Computed values

AgBiCu$_{2}$F$_{8}$ in #97, (001) surface, outermost layer a half-occupied layer of Cu, subsurface 4 F
functional: r²SCAN
moment within spheres of topmost atoms (Cu): 0.73 μB

As$_{2}$Ba$_{2}$Mn$_{3}$O$_{2}$ in #139, (112) surface, outermost layer a half-occupied layer of Mn, subsurface Ba
functional: r²SCAN
moment within spheres of topmost atoms (Mn): 4.01 μB

FePd$_{2}$ in #139, (001) surface, outermost layer Pd, subsurface Fe
functional: r²SCAN
moment within spheres of topmost atoms (Pd): 0.36 μB
moment within spheres of topmost atoms (Fe): 3.36 μB

CoIrLa$_{2}$O$_{6}$ in #14, (010) surface, outermost layer 2 O, subsurface La
functional: r²SCAN
moment within spheres of topmost atoms (Co): 2.54 μB
moment within spheres of topmost atoms (Ir): 0.37 μB

FeSbTe in P21/c, (001) surface, ending in SbTe over 2 Fe
functional: r²SCAN
moment within spheres of topmost atoms (Fe): 2.49 μB

Al$_{3}$Zr$_{5}$ in #140, (100) surface, outermost layer Zr, subsurface Al
functional: r²SCAN
moment within spheres of topmost atoms (Zr): 0.10 μB

Ga$_{2}$O$_{7}$V$_{2}$ in #15, (10-1) surface, outermost layer 2 O, subsurface V (out of GaV), Ga (out of GaV) and O
functional: r²SCAN+U
moment within spheres of topmost atoms (V): 0.72 μB

InAlVF6 in P312, (0001) surface, ending in half a plane of In over 3 F
functional: r²SCAN+U
moment within spheres of topmost atoms (V): 2.26 μB

As$_{2}$CoO$_{6}$ in #162, (10-11) surface, outermost layer O, subsurface O and As
functional: r²SCAN+U
moment within spheres of topmost atoms (Co): 2.62 μB

Fe$_{2}$Mo$_{3}$O$_{12}$ (ferric molybdate) in #60, (100) surface, outermost layer O, subsurface O and MoO
functional: r²SCAN+U
moment within spheres of topmost atoms (Fe): 3.91 μB

Mg$_{4}$ScY$_{5}$ in #123, (101) surface, outermost layer YMg, subsurface YMg and YSc
functional: r²SCAN
moment within spheres of topmost atoms (Sc): 0.21 μB

MnPtSb in #216, (100) surface, outermost layer a half-occupied layer of Pt, subsurface MnSb
functional: r²SCAN
moment within spheres of topmost atoms (Mn): 4.15 μB